Computed values

formula, symmetry, method, bulk modulus [GPa]
orthorhombic CNbTa, Pmc2_1, PET-OMat-S (machine-learned potential), 238